nickel chromium sulfide (NiCr2S4) (Fd-3m), neutral interstitial Ni, relative to the pure elements, supercell of 28 atoms by OFR2 (remark: doubtful: it includes the strain energy of another functional's geometry) => formation energy 1.45 eV
intermetallic TiPt2Ga (Pmmn), neutral Ti-on-Pt antisite, relative to the pure elements, supercell of 32 atoms by PBEsol => formation energy 0.76 eV
BiIn2SbTe6, neutral In-on-Te antisite (site 4 of 6) in a sheet, 20-atom cell, from the pure elements by PET-OMat-S (machine-learned potential) => formation energy 1.33 eV
YAlGe2O7 (C2), neutral interstitial Ge, relative to the pure elements, supercell of 33 atoms by LAK (remark: doubtful: it includes the strain energy of another functional's geometry) => formation energy 4.75 eV